First-principles data

## interstitial B at the coincidence interface of B20 CoSi(001) with Ta-terminated WC-type TaN(0001), solute coverage 1 atom per 1.54 nm², 8:21 coincidence cell, 0° rotation, TaN strained -0.5% and -1.5%
r²SCAN results
remark: not checked against measurements; an idealized interface, with no sites tried inside the TaN; r2SCAN probably overstates its magnetism; the host has moments that may be an artifact; the interface was relaxed in a higher electronic state; the conductor would break within itself first
free-surface segregation energy from an interstitial site in bulk CoSi (negative if bound) (solute on the CoSi fracture surface): -2.06 eV